r2SCAN+rVV10 predicts that bilayer ZrSe2 in antiparallel alignment as it slides from the AbC AcB to the AbC BaC configuration (under a vertical pressure of 4 GPa, sites lettered from the bottom, anions in capitals) (remark: this method missed its lab check) has a shear domain wall width (Frenkel-Kontorova model) of 2.72 nm. optB86b-vdW predicts that parallel bilayer InSe sliding from the AbbA BccB to the AbbA CaaC configuration (at -1% biaxial strain, sites lettered from the bottom, anions in capitals) (remark: the same calculation in r2SCAN+rVV10 missed its lab check; sensitive to the choice of valence shells) has a shear domain wall width (Frenkel-Kontorova model) of 3.47 nm. rev-vdW-DF2 predicts that an R-type WS2 homobilayer switching from AbA BcB to AbA CaC stacking by interlayer sliding (under a vertical pressure of 8 GPa, sites lettered from the bottom, anions in capitals) (remark: the same calculation in r2SCAN+rVV10 missed its lab check; sensitive to the choice of valence shells) has a shear domain wall width (Frenkel-Kontorova model) of 2.14 nm. LDA predicts that a bilayer of α-In2Se3 (fourfold side down) on α-In2Se3 (fourfold side up) sliding from AcBbA BcCaB to AcBbA CaAbC stacking (sites lettered from the bottom, anions in capitals) (remark: the same calculation in r2SCAN+rVV10 missed its lab check; a layer's own planes slip at some shifts, so it may keep its form only by symmetry) has a shear domain wall width (Frenkel-Kontorova model) of 3.30 nm.